Computed values

The (100) facet of stannite Cu$_{2}$HgGeTe$_{4}$ (9.2 Å thick layer) was studied in LDA (remark: doubtful: the gap is so narrow that the bands may be crossed or inverted), where its calculated band gap equals 0.05 eV.
Within HSE06, a (10$\bar{1}$1) thin film of ZrGe$_{2}$O$_{6}$ (thickness t ≈ 12 Å (ordered-cell indices), Se substitution at the outermost O sites) is found to have a calculated band gap of 3.51 eV.
Within r²SCAN+SOC, the (11$\bar{2}$0) facet of YSeF (space group #194) (7.9 Å thick layer) is found to have a calculated band gap of 2.49 eV.
Within HSE06, the (010) facet of NbPdSi (space group #62) (5.6 Å thick layer) is found to have a calculated band gap of 0.00 eV.
Within HSE06, the (100) facet of CaNi$_{3}$Sb$_{2}$ (space group #12) (14.2 Å thick layer) is found to have a calculated band gap of 0.00 eV.
The (11$\bar{2}$0) facet of Pb$_{2}$CdSeTe$_{2}$ (space group #156) (6.6 Å thick layer) was studied in PBEsol, where its calculated band gap equals 0.63 eV.
The (100) surface of BaLaAu4 (space group I-4m2) (6.3 Å film) was studied in HSE06, where its calculated band gap equals 0.00 eV.
KNa$_{2}$YBr$_{5}$Cl (space group #1) was studied in HSE06, where its calculated band gap equals 5.85 eV.
The (100) facet of RuNiCuAl$_{2}$ (space group #107) (4.4 Å thick layer) was studied in r2SCAN, where its calculated band gap equals 0.00 eV.
Nb$_{2}$O$_{5}$ (space group #11) was studied in DD-r²SCANH, where its calculated band gap equals 4.98 eV. Measurements on Nb2O5 (phase not stated) find a band gap of 3.49 eV.
The (001) facet of CaNi$_{4}$Si$_{6}$ (space group #121) (4.2 Å thick layer) was studied in HSE06, where its calculated band gap equals 0.00 eV.
Within HSE06, the (100) facet of LaPdSn$_{2}$ (space group #63) (9.0 Å thick layer) is found to have a calculated band gap of 0.00 eV.